the first intermediate in the aqueous cleavage of the Ga-P bond of GaCl2(H2O)-PH2 (a cluster model of GaP) by HCl, 3 further explicit waters, etchant at 1 mol/L, its parts already together, a path on which the metal first binds the new group; at this point: with the bond whole and no new group other than water on the metal by B3LYP-D4/C-PCM => interatomic distance r(Ga-P) for the bond to the departing group 2.388 Å
the first transition state in the aqueous cleavage of the Ga-P bond of Ga(OH)2(H2O)-PH2 (a cluster model of GaP) by HF, 3 further explicit waters, etchant at 1 mol/L, a path on which the metal first binds the new group; at this point: Ga-F forms, Ga-O breaks and 3 H transfers by B3LYP-D4/C-PCM => interatomic distance r(Ga-P) for the bond to the departing group 2.340 Å, imaginary-mode frequency νi (magnitude) 52 cm-1, d(Ga–F) of the forming bond 2.335 Å, angle between the incoming and leaving groups at the reaction center 85 deg
first transition state in the aqueous oxidation of the Ga-P bond of Ga(OH)2(H2O)-PH2 (a cluster model of GaP) by H2O2 with H3O⁺, 3 further explicit waters, etchant at 1 mol/L, its parts already together, multistep oxidation; at this point: P-O forms, O-O breaks and 2 H transfers by B3LYP-D4/C-PCM => interatomic distance r(Ga-P) for the bond to the departing group 2.317 Å, imaginary-mode frequency νi (magnitude) 557 cm-1
first transition state in the aqueous cleavage of the Ga-P bond of Ga(OH)2(H2O)-PH2 (a cluster model of GaP) by acid hydrolysis with H3O⁺, 4 further explicit waters, etchant at 1 mol/L, hydrolysis; at this point: H transfer by B3LYP-D4/C-PCM => interatomic distance r(Ga-P) for the bond to the departing group 2.353 Å, imaginary-mode frequency νi (magnitude) 1110 cm-1
third intermediate in the aqueous oxidation of the Ga-P bond of Ga(OH)2(H2O)-PH2 (a cluster model of GaP) by Br2, 3 further explicit waters, etchant at 1 mol/L, multistep oxidation; at this point: with the bond whole and a new group other than water on the metal after the oxidant has split by B3LYP-D4/C-PCM => interatomic distance r(Ga-P) for the bond to the departing group 2.463 Å, length of the new Ga-Br bond 2.677 Å, ∠(new bond, bond to LG) 73 deg
intermediate in the aqueous cleavage of the Ga-P bond of Ga(OH)2(H2O)-PH2 (a cluster model of GaP) by acid hydrolysis with H3O⁺, no further explicit waters, etchant at 1 mol/L, hydrolysis; at this point: with the bond whole and no new group other than water on the metal by B3LYP-D4/C-PCM => interatomic distance r(Ga-P) for the bond to the departing group 2.398 Å
first intermediate in the aqueous cleavage of the Ga-P bond of Ga(OH)2(H2O)-PH2 (a cluster model of GaP) by acetic acid, 3 further explicit waters, etchant at 1 mol/L, a path on which the metal first binds the new group; at this point: with the bond whole and a new group other than water on the metal by B3LYP-D4/C-PCM => interatomic distance r(Ga-P) for the bond to the departing group 2.326 Å